Simulation summary

triclinic Mg4Sn2SiGeN8 (#1) by PBEsol -> average distance between Ge and its 4 nearest neighbours 1.892 Å
MgZnGeO4 (C2/m) by r2SCAN -> average distance between Ge and its 4 nearest neighbours 1.773 Å
monoclinic SnGe2Si9 (#8) by r2SCAN -> average distance between Ge and its 4 nearest neighbours 2.431 Å
monoclinic SnSi3GeC3 (#8) by r2SCAN -> average distance between Ge and its 4 nearest neighbours 2.040 Å, average distance between C and its 4 nearest neighbours 2.036 Å
GeSiO4 (C2) by r2SCAN -> average distance between Ge and its 4 nearest neighbours 1.745 Å
monoclinic Si6GeC5 (#6) by PBE -> average distance between Ge and its 4 nearest neighbours 2.094 Å, average distance between C and its 4 nearest neighbours 1.906 Å
TiGe3O8 (Imm2) by LDA -> average distance between Ge and its 4 nearest neighbours 1.835 Å
monoclinic SnGe2Si5 (#8) by r2SCAN -> average distance between Ge and its 4 nearest neighbours 2.425 Å
monoclinic Si5C3SnGe (#8) by PBE -> average distance between Ge and its 4 nearest neighbours 2.418 Å, average distance between Sn and its 4 nearest neighbours 2.589 Å
Si3Ge2Sn (Cm) by r2SCAN -> average distance between Ge and its 4 nearest neighbours 2.453 Å
monoclinic SnSi5Ge5C (#6) by r2SCAN -> average distance between Ge and its 4 nearest neighbours 2.429 Å, average distance between C and its 4 nearest neighbours 2.083 Å
monoclinic SnGe2N4 (#11) by r2SCAN -> average distance between Ge and its 4 nearest neighbours 1.851 Å, average distance between Sn and its 4 nearest neighbours 2.016 Å
Na2Ga2Si3GeO12 (P1) by PBEsol -> average distance between Ge and its 4 nearest neighbours 1.753 Å
PbSi5Ge4C2 (Cm) by r2SCAN -> average distance between Ge and its 4 nearest neighbours 2.385 Å, average distance between C and its 4 nearest neighbours 2.149 Å
monoclinic SnSi5Ge6 (#8) by PBEsol -> average distance between Ge and its 4 nearest neighbours 2.446 Å
monoclinic Zn2GeSiN4 (#7) by PBE -> average distance between Ge and its 4 nearest neighbours 1.878 Å
Mg2Zn2SiGeO8 (Imm2) by PBE -> average distance between Ge and its 4 nearest neighbours 1.796 Å
monoclinic K4Na4Si3GeAs8 (#5) by PBE -> average distance between Ge and its 4 nearest neighbours 2.484 Å, average distance between Si and its 4 nearest neighbours 2.403 Å
monoclinic SnSi4Ge2C3 (#8) by PBE -> average distance between Ge and its 4 nearest neighbours 2.364 Å, average distance between C and its 4 nearest neighbours 2.044 Å
orthorhombic TiGeO4 (#71) by LDA -> average distance between Ge and its 4 nearest neighbours 1.839 Å
monoclinic PbGeSi6C6Sn2 (#6) by r2SCAN -> average distance between Ge and its 4 nearest neighbours 2.385 Å, average distance between Pb and its 4 nearest neighbours 2.894 Å
monoclinic Si2GeSn (#8) by r2SCAN -> average distance between Ge and its 4 nearest neighbours 2.485 Å
monoclinic SnGeCSi5 (#8) by r2SCAN -> average distance between Ge and its 4 nearest neighbours 2.450 Å, average distance between C and its 4 nearest neighbours 2.044 Å
monoclinic SnGeSi2O8 (#5) by PBE -> average distance between Ge and its 4 nearest neighbours 1.758 Å, average distance between Sn and its 4 nearest neighbours 1.952 Å
monoclinic HfGeSn4N8 (#6) by r2SCAN -> average distance between Ge and its 4 nearest neighbours 1.910 Å, average distance between Hf and its 4 nearest neighbours 2.016 Å
orthorhombic CoNi2Si4Ge2 (#44) by PBE -> average distance between Ge and its 4 nearest neighbours 2.403 Å
SiGeN2O (Cc) by PBEsol -> average distance between Ge and its 4 nearest neighbours 1.813 Å, average distance between Si and its 4 nearest neighbours 1.708 Å
monoclinic BaZrAl4SiGe3 (#6) by PBE -> average distance between Ge and its 4 nearest neighbours 2.585 Å, average distance between Si and its 4 nearest neighbours 2.544 Å
monoclinic Si6GeC2Sn3 (#8) by r2SCAN -> average distance between Ge and its 4 nearest neighbours 2.403 Å, average distance between C and its 4 nearest neighbours 2.049 Å
orthorhombic SiGe (#45) by r2SCAN -> average distance between Ge and its 4 nearest neighbours 2.441 Å
GeC3Si4O16 (C2) by PBE -> average distance between Ge and its 4 nearest neighbours 1.742 Å, average distance between C and its 4 nearest neighbours 1.394 Å
monoclinic SnGe3Si8 (#8) by PBE -> average distance between Ge and its 4 nearest neighbours 2.453 Å